{"formula": "Ag1 Bi2 Cu1 O4", "sg": "P-6m2, no. 187", "xc": "PBEsol", "remark": "doubtful", "mean clamped-ion dielectric constant": 6.812, "directionally averaged long-wavelength refractive index": 2.610}
{"formula": "Hg1 Mg1 S3 Zn1", "sg": "P3m1, no. 156", "xc": "PBEsol", "remark": "doubtful", "mean clamped-ion dielectric constant": 6.681, "directionally averaged long-wavelength refractive index": 2.585}